Simulation summary

When Ga2 La3 [P4/mbm] is calculated with DFT-r2SCAN, the interband ε2 (0.5 eV) is 61, the interband ε2 (0.75 eV) is 57, the interband ε2 (1 eV) is 47, the interband ε2 (1.25 eV) is 31, the interband ε2 (1.5 eV) is 25 and the interband ε2 (2 eV) is 15.
We ran DFT-r2SCAN on Al1 Hf2 [I4/mcm] and found that its interband ε2 (0.5 eV) is 48, its interband ε2 (0.75 eV) is 35, its interband ε2 (1 eV) is 26, its interband ε2 (1.25 eV) is 21, its interband ε2 (1.5 eV) is 18 and its interband ε2 (2 eV) is 14.